DFT results

With LAK on r2SCAN geometries, we obtain for an O atom (bonded to 3 In and 1 Zn at 2.13 to 2.20 Å) in amorphous InGaZnO₄ generated with a cooling rate of 3 K/ps (quenched sample no. 5, free of defects) (remark: such values missed their lab check; a learned potential made the glass) a ¹⁷O quadrupole coupling constant (C_Q) of -2.60 MHz.